Computed values

DFT-r2SCAN run on trigonal Al6N5P (P3m1), biaxially strained by -2% in the (0001) plane (remark: doubtful) finished: strain energy = 9.731 meV/atom
rev-vdW-DF2 run on trigonal GeBi2Sb2Te7 (P-3m1), uniaxial strain ε = +1.5% along [11-20] finished: strain energy = 1.134 meV/atom, uniaxial stress σ (positive in tension) = 0.780 GPa
MACE-MPA-0 (machine-learned potential) run on cubic barium tantalum oxide (BaTaO3) (Pm-3m), biaxially strained by -1% in the (111) plane finished: strain energy = 2.084 meV/atom, half-trace of the in-plane stress tensor (compression negative) = -2.382 GPa
GFN1-xTB (tight binding) run on ordered W0.5Mo0.5S2, isolated sheet, uniaxial strain of -0.75% in the sheet plane, transverse to the shortest primitive vector finished: strain energy = 0.508 meV/atom, 2D uniaxial stress σ (positive in tension) = -0.729 N/m
PET-OMAD-S (machine-learned potential) run on β-NaFeO2-type zinc germanium nitride, ε_biax = +3% in the (001) plane, all other strains zero finished: strain energy = 25.50 meV/atom, half-trace of the in-plane stress tensor (compression negative) = 11.22 GPa
PET-MAD-S 1.6 (machine-learned potential) run on hexagonal zirconium scandium indium carbide (ZrScInC) (P-6m2), biaxially strained by -3% in the (10-10) plane finished: strain energy = 23.07 meV/atom, half-trace of the in-plane stress tensor (compression negative) = -7.004 GPa
DFT-PBEsol run on Hf2Pt2Se3S5, isolated sheet, in-plane strain: +3%, biaxial (remark: doubtful) finished: strain energy = 15.26 meV/atom
DFT-PBEsol run on cuprite-type silver oxide, ε_biax = -1.5% in the (001) plane, all other strains zero finished: strain energy = 4.855 meV/atom, half-trace of the in-plane stress tensor (compression negative) = -2.841 GPa
DFT-r2SCAN run on trigonal titanium dioxide (TiO2) (P3_121), uniaxial strain ε = +0.5% along [11-20] finished: strain energy = 0.086 meV/atom, uniaxial stress σ (positive in tension) = 0.266 GPa
PBE+D3(BJ) run on hexagonal MoSeTe (P-6m2), biaxially strained by +1% in the (0001) plane finished: strain energy = 2.387 meV/atom, half-trace of the in-plane stress tensor (compression negative) = 1.821 GPa
MACE-MPA-0 (machine-learned potential) run on orthorhombic tantalum niobium nitride (Ta2NbN3) (Imm2), biaxially strained by +1.2% in the (001) plane finished: strain energy = 4.626 meV/atom, half-trace of the in-plane stress tensor (compression negative) = 5.315 GPa
GFN1-xTB (tight binding) run on W4SSe7 (P3m1), -2% uniaxial strain along [11-20] finished: strain energy = 4.454 meV/atom, uniaxial stress σ (positive in tension) = -3.962 GPa
PET-OMAD-S (machine-learned potential) run on monoclinic ordered Ge0.375Si0.625 (Cm), under uniaxial strain of +3% in the [100] direction, other dimensions fixed finished: strain energy = 8.729 meV/atom, uniaxial stress σ (positive in tension) = 4.386 GPa
PET-OMat-S (machine-learned potential) run on rhombohedral bismuth ruthenium iron oxide (Bi2RuFeO6) (R3), shear strain of +4.5% between the [1-100] and [0001] directions finished: strain energy = 2.992 meV/atom, shear stress component = 1.642 GPa
rev-vdW-DF2 run on trigonal Hf2ZrS3Se3 (P3m1), biaxially strained by +0.75% in the (0001) plane finished: strain energy = 1.125 meV/atom, half-trace of the in-plane stress tensor (compression negative) = 1.096 GPa
optB88-vdW run on 1T-HfS2 (P-3m1), -3% biaxial strain in the (0001) plane finished: strain energy = 22.85 meV/atom, half-trace of the in-plane stress tensor (compression negative) = -5.755 GPa
DFT (LDA) run on monoclinic Ge2SiN4 (P2_1/m), biaxially strained by +0.75% in the (001) plane finished: strain energy = 1.616 meV/atom, half-trace of the in-plane stress tensor (compression negative) = 3.026 GPa
SevenNet-0 (machine-learned potential) run on rhombohedral lanthanum scandium aluminum oxide (La2ScAlO6) (R-3), ε_biax = +1.6% in the (0001) plane, all other strains zero finished: strain energy = 7.624 meV/atom, half-trace of the in-plane stress tensor (compression negative) = 5.982 GPa
DFT-r2SCAN run on MoWO6 (Amm2), +1.6% biaxial strain in the (001) plane (remark: doubtful: it includes the strain energy of another functional's geometry) finished: strain energy = 7.246 meV/atom
SevenNet-0 (machine-learned potential) run on cubic TiNbCu4 intermetallic (F-43m), biaxially strained by +1% in the (001) plane finished: strain energy = 1.177 meV/atom, half-trace of the in-plane stress tensor (compression negative) = 1.421 GPa
optB88-vdW run on tetragonal strontium titanium tin oxide (Sr2TiSnO6) (I4/m), ε_biax = -4.5% in the (100) plane, all other strains zero finished: strain energy = 70.73 meV/atom, half-trace of the in-plane stress tensor (compression negative) = -21.68 GPa
MACE-MPA-0 (machine-learned potential) run on Ag3Cu3Sn2 (Pmm2), -2% biaxial strain in the (001) plane finished: strain energy = 3.555 meV/atom, half-trace of the in-plane stress tensor (compression negative) = -1.627 GPa
EAM (force field) run on orthorhombic Fe2PtNi5 intermetallic (Pmmm), biaxially strained by -1% in the (001) plane finished: strain energy = 1.056 meV/atom, half-trace of the in-plane stress tensor (compression negative) = -1.562 GPa
DFT-PBEsol run on orthorhombic Si3GeSn2 (Imm2), uniaxial strain ε = +1% along [010] finished: strain energy = 0.778 meV/atom, uniaxial stress σ (positive in tension) = 1.068 GPa
DFT-PBE run on trigonal Al6P5N (P31m), biaxially strained by -1.2% in the (0001) plane finished: strain energy = 3.528 meV/atom, half-trace of the in-plane stress tensor (compression negative) = -2.557 GPa
DFT-r2SCAN run on rhombohedral Ti4Co7Ge3Si3 (R3m), biaxially strained by -2% in the (0001) plane (remark: doubtful) finished: strain energy = 14.19 meV/atom
MACE-MPA-0 (machine-learned potential) run on Cu3Au-type ZrIr3, biaxially strained by -0.5% in the (001) plane finished: strain energy = 1.100 meV/atom, half-trace of the in-plane stress tensor (compression negative) = -2.243 GPa
DFT (LDA) run on hexagonal scandium gallium oxide (ScGaO3) (P6_3/mmc), biaxially strained by -2.4% in the (11-20) plane finished: strain energy = 11.65 meV/atom, half-trace of the in-plane stress tensor (compression negative) = -7.146 GPa
MACE-MPA-0 (machine-learned potential) run on tetragonal RuCoAl2 intermetallic (I4/mmm), under uniaxial strain of +2% in the [100] direction, other dimensions fixed finished: strain energy = 5.397 meV/atom, uniaxial stress σ (positive in tension) = 6.667 GPa
GFN1-xTB (tight binding) run on zinc-blende copper(I) chloride (F-43m), uniaxial strain ε = -1% along [001] finished: strain energy = 0.132 meV/atom, uniaxial stress σ (positive in tension) = -0.205 GPa
PET-OMat-S (machine-learned potential) run on trigonal Au2CuSn3 intermetallic (P-3m1), under uniaxial strain of +2% in the [1-100] direction, other dimensions fixed finished: strain energy = 2.756 meV/atom, uniaxial stress σ (positive in tension) = 1.908 GPa
DFT-PBEsol run on Pb4SnSe5 (I4/mmm), +1.5% shear strain between [100] and [001] finished: strain energy = 0.326 meV/atom, shear stress component = 0.250 GPa